Calculated properties

| Crystal | Space group | Theory | Result |
|---|---|---|---|
| SnGeSi₆ | R3m | PET-OMat-S (machine-learned potential) | formation energy 0.08 eV atom⁻¹ |
| Ni₅Ge₂Si₃ | C2/m | MACE-MPA-0 (machine-learned potential) | min. optical phonon freq. at Γ (imag. as negative) 69.73 cm^-1 |
| Pt2Pd3Ge2Si3 | P3m1 | optB86b-vdW | near-Fermi-level density of states (DOS, window half-width ≈ 0.2 eV) 0.406 states/eV per atom |
| InScBN₃ | Cm | DFT-PBE | theoretical band gap 1.72 eV |